DFT results

Ti₂TeS₂ [P2₁/m]
functional: r2SCAN
shortest Ti–S bond length: 2.41 Å
shortest Ti–Te bond length: 2.73 Å

C11H9ClO4 [P21]
functional: r2SCAN+rVV10
electron DOS effective mass: 8.9 m_e
conduction band effective density of states Nc at 300 K: 6.7e+20 cm^-3
splitting between the lowest and second-lowest conduction bands: 0.00 eV
valence-band hole effective mass: 6.8 m_e
mdh*: 6.5 m_e
NV (300 K): 4.2e+20 cm^-3